reaction Mo(acac)* → Mo* + acac* on Mo(321), acac: acetylacetonate by rev-vdW-DF2 (remark: this method puts whole depositions too far uphill) => energy of reaction with all species adsorbed separately -0.03 eV
dissociation of adsorbed RuO4 into adsorbed RuO3 and O on Ru(10-11) by RPBE//rev-vdW-DF2 (remark: this method puts whole depositions too far uphill) => energy of reaction with all species adsorbed separately -0.39 eV